Computed values

* Sn4Ga2In5 (space group C2/m), Ge(Sn) (8-fold site), 1/12 substitution: DFT (r2SCAN) lattice constant a 20.02 Å, lattice constant b 3.258 Å, lattice constant c 8.832 Å, mean distance from the doped site to its 8 nearest neighbours 3.028 Å, change in volume per atom -0.659 %
* Hf5NbB4 (space group P4/m): mBEEF formation energy -0.5 eV/atom
* HfTiPt2Se8 (space group C2): rVV10 (remark: doubtful: the gap is so narrow that the bands may be inverted) hole mass (harmonic mean over directions) 0.572 m_e
* monoclinic TaLaO4 (space group P21/c), Ba(La), 1/4 substitution: DFT (r2SCAN) net spin moment of the cell 1 μB, largest spin moment on one atom 0.584 μB
* Al2Ag5 (space group R-3m), (10-11) facet, film thickness 12.5 Å: vdW-DF-C09 density of states within about 0.2 eV of the Fermi level 0.311 states/eV per atom
* In4Al8Fe9 (space group P1): hybrid DFT (HSE06) net magnetic moment 1.0 μB/atom
* HgCd2O3 (space group Imm2), (010) facet, film thickness 16.2 Å: DFT (LDA) electron affinity 5.9 eV
* RuMoTaTi (space group F-43m), W(Mo), 1/8 substitution: r²SCAN+SOC density of states within about 0.4 eV of the Fermi level 0.652 states/eV per atom
* YPd4Zn8 (space group C2/m), neutral Zn vacancy (site 1 of 4), 26-atom cell: HSEsol density of states within about 0.4 eV of the Fermi level 0.360 states/eV per atom
* Mg4ZnCd3Te8 (space group C2): PET-OMat-S+D3(BJ) (machine-learned potential) volume 33 Å³/atom
* Cu3La2Ca (space group P4/mmm), (110) facet, film thickness 10.0 Å: DFT (PBEsol) density of states within about 0.2 eV of the Fermi level 0.902 states/eV per atom
* SnRuCa (space group P4/nmm), (100) facet, film thickness 9.0 Å: DFT (PBEsol) work function 3.7 eV
* Al7Ag2La2Sr (space group C2/m), neutral V(Al) (6-fold site), 36-atom simulation cell: DFT (r2SCAN) mean outward shift of the defect site's first shell of neighbours 0.014 Å, largest shift of a host atom 0.076 Å
* ScSe2 (space group P-1), 2D sheet, thickness 1 layer: vdW-DF3-opt2 electron affinity 4.6 eV
* InAg2Sr2 (space group P4/mbm), (100) facet, film thickness 8.1 Å: PET-MAD-S 1.6 (machine-learned potential) surface energy 0.6 J/m2
* Au4Pd (space group I4/m): PET-OMAD-S (machine-learned potential) volume 16 Å³/atom
* NpBaP2O8 (space group C2/c): hybrid DFT (HSE06) theoretical widest gap near the Fermi level 3.825 eV, theoretical gap between filled and empty levels 3.825 eV, largest spin moment on one atom 3.008 μB
* Zn3Cd2Te5 (space group Cm), neutral H(i), 30-atom simulation cell: r²SCAN+rVV10 net spin moment of the cell 1 μB, largest spin moment on one atom 0.424 μB
* Au4InGa2, (10-11) film, about 11 Å thick (on the ordered crystal's own axes), with Sn for the outermost Ga: DFT (r2SCAN) theoretical band gap 0.0 eV
* Cd4Sr2CaBa (space group Pm): HISS (remark: doubtful: it includes the strain energy of another functional's geometry) energy of mixing from BaSrCd2 and CaSrCd2 in the R3m structure 3.591 meV/atom
* Fe2Sr2LiN3 (space group C2/c), neutral Fe(Sr), pure-element reservoirs, 32-atom supercell: DFT (r2SCAN) (remark: doubtful: it includes the strain energy of another functional's geometry) formation energy 4.0 eV
* Sc6Ge2PS3 (space group P-1), O(S) (site 1 of 2), 1/9 substitution: DFT (PBEsol) substitution energy -0.6 eV
* Ge3Si (space group C2), Ga(Si) (next to 3 Ge and 1 Si), 1/6 substitution: DFT (r2SCAN) substitution energy 0.4 eV
* Sr3BaGe2As4 (space group P21): DFT (r2SCAN) mean distance from Ba to its 7 nearest neighbours 3.369 Å, mean distance from Sr to its 7 nearest neighbours 3.293 Å